DFT results

We ran HSE06 on r2SCAN geometries on a Ga atom (bonded to 4 O at 1.80 to 1.90 Å) in a-InGaZnO$_{4}$ obtained at a quenching rate of 3 K ps⁻¹ (defect-free, quenched sample 2) (remark: such values missed their lab check; a learned potential made the glass) and found that its NQCC C_Q for Ga-71 is -15.8 MHz.